Simulation summary

Formula  Space group  Case  Theory  Remark  Result
tetragonal Bi1 Pt2 Y5  No. 140  -  GGA-PBEsol  doubtful: the average over energy may be far from the value at the Fermi level itself, and can even change the other way  density of states within about 0.4 eV of the Fermi level 0.960 states/eV per atom
hexagonal Ga1 Hf5 Sn3  No. 193  -0.5% uniaxial strain along [1-100]  GGA-PBEsol  -  density of states within about 0.4 eV of the Fermi level 0.550 states/eV per atom; energy relative to the unstrained cell 0.338 meV/atom; uniaxial stress, positive in tension -1.037 GPa
rhombohedral Co1 Ir1 Ni2 Si8  No. 166  +2% uniaxial strain along [0001]  GGA-PBEsol  -  density of states within about 0.4 eV of the Fermi level 0.213 states/eV per atom; energy relative to the unstrained cell 3.744 meV/atom; uniaxial stress, positive in tension 4.215 GPa
tetragonal Fe1 Mn1 Ni9 Pt1  No. 99  +3.6% shear strain between [110] and [001]  GGA-PBEsol  -  density of states within about 0.4 eV of the Fermi level 1.144 states/eV per atom; spin polarisation near the Fermi level -41.53 %; largest spin moment on one atom 3.242 μB
ZrNbTi2O8  C222  +2.4% biaxial strain in the (010) plane, other dimensions held  DFT-LDA  doubtful: the average over energy may be far from the value at the Fermi level itself, and can even change the other way  density of states within about 0.4 eV of the Fermi level 0.377 states/eV per atom
rhombohedral B4 Si1  No. 166  -  GGA-PBEsol  -  density of states within about 0.4 eV of the Fermi level 0.087 states/eV per atom
orthorhombic Hf1 Mo1 O8 Ti1 W1  No. 47  -  revPBE  doubtful: the average over energy may be far from the value at the Fermi level itself, and can even change the other way  density of states within about 0.4 eV of the Fermi level 0.459 states/eV per atom
hexagonal C6 Nb5  No. 193  -  optB88-vdW  -  density of states within about 0.4 eV of the Fermi level 0.347 states/eV per atom
trigonal C2 Nb1 Si1  No. 156  -0.8% biaxial strain in the (0001) plane  DFT-LDA  -  density of states within about 0.4 eV of the Fermi level 0.381 states/eV per atom
monoclinic Nb1 O8 Ta3  No. 8  -  GGA-PBEsol  -  density of states within about 0.4 eV of the Fermi level 0.280 states/eV per atom
monoclinic O8 Ti1 V3  No. 10  -0.5% biaxial strain in the (001) plane  rSCAN  -  density of states within about 0.4 eV of the Fermi level 0.395 states/eV per atom; spin polarisation near the Fermi level 99.46 %; largest spin moment on one atom 1.308 μB
hexagonal Bi1 Fe3 Ga1 Y1  No. 187  +3% uniaxial strain along [1-100], other dimensions held  GGA-PBEsol  -  density of states within about 0.4 eV of the Fermi level 0.679 states/eV per atom; largest spin moment on one atom 2.150 μB; energy relative to the unstrained cell 7.479 meV/atom; uniaxial stress, positive in tension 4.589 GPa
trigonal C2 Ge1 Si3  No. 156  -  rev-vdW-DF2  -  density of states within about 0.4 eV of the Fermi level 0.225 states/eV per atom
monoclinic Co2 Ge1 Ni2 Si1  No. 6  +1.5% uniaxial strain along [001], other dimensions held  GGA-PBE  doubtful  density of states within about 0.4 eV of the Fermi level 0.801 states/eV per atom
hexagonal N6 Nb1 Ta2 V3  No. 174  +3% biaxial strain in the (0001) plane, other dimensions held  r2SCAN meta-GGA  doubtful: the average over energy may be far from the value at the Fermi level itself, and can even change the other way  density of states within about 0.4 eV of the Fermi level 0.226 states/eV per atom
V5B2Si  I4/mcm  +0.8% biaxial strain in the (100) plane  GGA-PBEsol  -  density of states within about 0.4 eV of the Fermi level 0.475 states/eV per atom; energy relative to the unstrained cell 2.319 meV/atom; mean in-plane stress, positive in tension 4.201 GPa
V2WMoS8  Pmm2  -3% biaxial strain in the (010) plane  PBE+D3(BJ)  doubtful  density of states within about 0.4 eV of the Fermi level 0.463 states/eV per atom
WMo6CrN8  Pm  +1% biaxial strain in the (001) plane  DFT-LDA  -  density of states within about 0.4 eV of the Fermi level 0.466 states/eV per atom; energy relative to the unstrained cell 4.408 meV/atom; mean in-plane stress, positive in tension 7.515 GPa
tetragonal Co6 Fe1 Pt7  No. 123  -  vdW-DF-cx  -  density of states within about 0.4 eV of the Fermi level 1.189 states/eV per atom; spin polarisation near the Fermi level -57.69 %; largest spin moment on one atom 2.911 μB
orthorhombic Co4 Hf3 Ni2 Si6  No. 22  +1% biaxial strain in the (001) plane  GGA-PBE  -  density of states within about 0.4 eV of the Fermi level 0.632 states/eV per atom
rhombohedral Hf1 Mo4 N6 Zr1  No. 146  +1.6% biaxial strain in the (0001) plane  revPBE  -  density of states within about 0.4 eV of the Fermi level 0.461 states/eV per atom
cubic TaO2 (tantalum dioxide)  No. 205  -  r2SCAN meta-GGA  -  density of states within about 0.4 eV of the Fermi level 0.722 states/eV per atom
4H-barium ruthenate  No. 194  -  GGA-PBEsol  doubtful  density of states within about 0.4 eV of the Fermi level 0.587 states/eV per atom
cubic OsS2 (osmium disulfide)  No. 205  on the lattice of OsSe2  GGA-PBEsol  doubtful  density of states within about 0.4 eV of the Fermi level 0.118 states/eV per atom